First-principles data

LDA on r2SCAN+rVV10 geometries run on free-standing (101) slab of tetragonal (P42/nmc) HfO2 with 6 cation layers, indexed on a 3.6 × 3.6 × 5.2 Å cell, bare, doped with 1 Ce for Hf per 45 Å² cell, dopants in the outermost cation layer (remark: the same calculation in r2SCAN+rVV10 missed its lab check; the doped film is only metastable) finished: segregation energy from the film's middle (negative if favorable) = -1.139 eV per Ce